Calculated properties

cubic MgRh<sub>2</sub>Ga [Fm-3m] was studied in GGA-PBEsol, where its mean atomic volume equals 13.8 Å3/atom.
Within HSE12, Cs2Ba2AsSb [P4mm] is found to have a calculated E<sub>g</sub>^dir of 1.692 eV.
tetragonal Sc<sub>2</sub>Zr<sub>2</sub>Au [I4/mmm] was studied in rev-vdW-DF2, where its mean atomic volume equals 21.4 Å3/atom.
tetragonal ordered PtNiGe<sub>0.5</sub>Si<sub>0.5</sub> [P4mm] was studied in GGA-PBEsol, where its density of states within about 0.4 eV of the Fermi energy equals 0.198 states/eV per atom.
Within r2SCAN+D3(BJ)+SOC, Sr2AlNbO6 [Fm-3m] (+4.5% uniaxial strain along [111], other dimensions held) is found to have an E<sub>strained</sub> − E<sub>unstrained</sub> of 24.79 meV per atom and a uniaxial stress σ (positive in tension) of 14.50 GPa.
orthorhombic Cd<sub>2</sub>ZnTe<sub>3</sub> [Imm2] was studied in DD-r2SCANH, where its calculated E<sub>g</sub>^dir equals 1.946 eV.
Al4SnSb [P4/mmm] was studied in MACE-MPA-0 (machine-learned potential), where its lowest Γ-point phonon frequency excluding acoustic modes (imaginary reported as negative) equals 48.39 cm^-1.
Within GGA-PBEsol, cubic Sc<sub>2</sub>IrAg [Fm-3m] is found to have an elastic stiffness c44 of 54.75 GPa, a Poisson's ratio ν<sub>H</sub> in the Hill approximation of 0.361, a polycrystalline longitudinal elastic wave velocity v<sub>l</sub> of 4.532 km/s, a v<sub>t</sub> (polycrystal) of 2.114 km/s and a Θ<sub>D</sub> (elastic) of 272.8 K.
tetragonal ordered MgSe<sub>0.5</sub>Te<sub>0.5</sub> [I-42d] (+1.2% biaxial strain parallel to (001)) was studied in r²SCAN, where its ε(0) equals 7.2.
Within r²SCAN, tetragonal CuNiBi<sub>2</sub>In<sub>8</sub> [I4/mmm] is found to have a density of states within about 0.4 eV of the Fermi energy of 0.425 states/eV per atom, a highest zone-center phonon frequency of the computed cell of 170.8 cm^-1 and a mixing energy relative to NiBiIn<sub>4</sub> and CuBiIn<sub>4</sub> in the P4/mmm structure of -0.577 meV per atom.
Within SCAN, tetragonal LaSi<sub>2</sub>Al<sub>2</sub> [I4/mmm] (cell parameters taken from LaGa<sub>2</sub>Al<sub>2</sub>) is found to have a density of states within about 0.2 eV of the Fermi energy of 0.507 states/eV per atom.
monoclinic ordered SnCdSe<sub>1.5</sub>Te<sub>0.5</sub> [Pm] (cell parameters taken from Zn<sub>2</sub>Cd<sub>2</sub>Se<sub>3</sub>Te) was studied in GGA-PBEsol, where its density of states within about 0.2 eV of the Fermi energy equals 0.082 states/eV per atom.